DFT results

[DFT (PBEsol)] monoclinic TaNbAs₂P₂ [Cm], ε_[001] = +3%, uniaxial: lattice constant a = 9.044 Å, lattice constant b = 3.276 Å, lattice constant c = 13.79 Å, density = 7.957 g/cm³, mean distance to the nearest neighbour = 2.524 Å, shortest distance from Nb to its first shell of neighbours = 2.592 Å
[DFT (PBE)] HfTiN2 [Pmmn], -3% biaxial strain in the (001) plane: lattice constant a = 3.036 Å, lattice constant b = 4.287 Å, lattice constant c = 6.371 Å, density = 10.19 g/cm³, mean distance to the nearest neighbour = 2.128 Å, shortest distance from N to its first shell of neighbours = 2.112 Å